crystal	symmetry	method	SrAu$_{3}$Ga$_{2}$–BaAu$_{3}$Ga$_{2}$ mixing energy (P6/mmm endmembers as reference) [meV per atom]
ordered Ba$_{0.5}$Sr$_{0.5}$Au$_{3}$Ga$_{2}$	#191	r2SCAN	5.565